- V_O near the a-HfO2/a-SiO2 interface, 0.6 Å into the amorphous HfO2 from interface 2, total charge 0, reaction: the O vacancy + H2 → 2 H on its cations: r2SCAN meta-GGA (remark: one path at one site in one model; not checked against measurements) energy of the initial state relative to the neutral site alone and H2 in the gas 0.91 eV, energy of the transition state relative to the neutral site alone and H2 in the gas 1.28 eV, energy of the final state relative to the neutral site alone and H2 in the gas -0.80 eV